Computed values

1. hexagonal CsRbMg2I6 (P-6m2): PBE direction-averaged hole mass mh (harmonic mean) 1.051 m0
2. HfZrO4 (Cmmm), +1.5% biaxial strain in the (001) plane, other dimensions held: PBE (remark: doubtful) direction-averaged hole mass mh (harmonic mean) 2.198 m0
3. cubic LiCdF3 (Pm-3m): LDA (remark: doubtful) direction-averaged hole mass mh (harmonic mean) 0.899 m0
4. α-Zr2N2S, (11-20)-plane biaxial strain: -1.2%: PBEsol direction-averaged hole mass mh (harmonic mean) 0.409 m0, strain energy 3.641 meV/atom, average in-plane normal stress (+ tensile, − compressive) -3.280 GPa
5. cubic CdZn3Se4 (P-43m), (001)-plane biaxial strain: +0.8%: PBEsol direction-averaged hole mass mh (harmonic mean) 0.195 m0, strain energy 0.521 meV/atom, average in-plane normal stress (+ tensile, − compressive) 0.525 GPa
6. Pb2SnTiO6 (R3m): PBEsol direction-averaged hole mass mh (harmonic mean) 0.739 m0, structural energy difference relative to the Pmm2 form -1.12 meV/atom
7. cubic Hf3TiO8 (P-43m): MS2 (remark: doubtful) direction-averaged hole mass mh (harmonic mean) 2.507 m0
8. monoclinic Ga2Al4As3Sb3 (Cm), (100)-plane biaxial strain: +1.5%: mBJ direction-averaged hole mass mh (harmonic mean) 0.232 m0
9. trigonal Ga2AlSb3 (P3m1): PBE (remark: doubtful: the gap is so narrow that the bands may be inverted) direction-averaged hole mass mh (harmonic mean) 0.055 m0
10. LaTaN2O (Fmmm), -1% uniaxial strain along [010]: PBEsol (remark: doubtful) direction-averaged hole mass mh (harmonic mean) 0.296 m0
11. MgZn2Te3 (Imm2): PBEsol direction-averaged hole mass mh (harmonic mean) 0.247 m0
12. monoclinic Ge4Se3S (Pc): r²SCAN direction-averaged hole mass mh (harmonic mean) 0.508 m0
13. monoclinic Sn2Ge2SSe3 (Pm): rev-vdW-DF2 direction-averaged hole mass mh (harmonic mean) 0.239 m0
14. trigonal ScInGaN3 (P3m1): PBE (remark: doubtful) direction-averaged hole mass mh (harmonic mean) 0.693 m0
15. cubic titania (Fm-3m): AM05 direction-averaged hole mass mh (harmonic mean) 0.572 m0 [experiment: TiO2 (anatase, I41/amd): hole mass 0.8 m_e]
16. monoclinic indium digermanate, +1.6% uniaxial strain parallel to [100]: PBE direction-averaged hole mass mh (harmonic mean) 1.061 m0, strain energy 1.196 meV/atom, σ_uniaxial (tensile > 0) 1.947 GPa
17. rhombohedral Mg3GaAlO6 (R3m), +1% uniaxial strain parallel to [0001]: r²SCAN (remark: doubtful) direction-averaged hole mass mh (harmonic mean) 2.933 m0
18. orthorhombic germanium(IV) selenide (Ibam): r2SCAN+D3(BJ) (remark: doubtful) direction-averaged hole mass mh (harmonic mean) 1.429 m0
19. trigonal SrZn2P2 (P-3m1): PBEsol direction-averaged hole mass mh (harmonic mean) 0.208 m0
20. orthorhombic SnGeO4 (Pnc2), (001)-plane biaxial strain: -3%: rev-vdW-DF2 (remark: doubtful) direction-averaged hole mass mh (harmonic mean) 0.766 m0
21. PbCdS2O6 (Pm), +1.5% biaxial strain in the (001) plane: revPBE direction-averaged hole mass mh (harmonic mean) 1.520 m0
22. ZrGeO4 (Pmn21), +3% biaxial strain in the (100) plane: MS2 direction-averaged hole mass mh (harmonic mean) 2.011 m0, strain energy 21.15 meV/atom, average in-plane normal stress (+ tensile, − compressive) 9.840 GPa
23. monoclinic hafnium dioxide (P2_1/c), (001)-plane biaxial strain: +4.5%: vdW-DF-cx (remark: doubtful) direction-averaged hole mass mh (harmonic mean) 2.646 m0
24. monoclinic Mg2Cd2Te3Se (C2), (001) biaxial strain, ε∥ = -1.5%, ε⊥ = 0: PBEsol direction-averaged hole mass mh (harmonic mean) 0.285 m0, strain energy 4.508 meV/atom, average in-plane normal stress (+ tensile, − compressive) -1.438 GPa